- Ga4CuIrSr2 in Amm2: r²SCAN compression modulus 62 GPa
- Pt2USi2 in C2/m: r²SCAN bandgap calculated with spin–orbit coupling (SOC) 0.00 eV [observed: Pt2USi2 (CaBe2Ge2 type, P4/nmm): band gap 0 eV (a metal, no gap)]
- La3Pd4Ga4 in Immm: r²SCAN closest Pd–Ga contact distance 2.62 Å, closest La–Pd contact distance 3.04 Å
- Na2MgMnCl6 in R3: HSE maximum absolute site-projected moment within Mn spheres 4.50 μ_B